* rhombohedral RbLaS2(10-14) grown on cubic antiperovskite Ca3PN(110): r2SCAN+rVV10 W$_{sep}$ 0.544 J/m^2, shortest distance across the interface 2.78 Å, interface dipole potential 0.0827 eV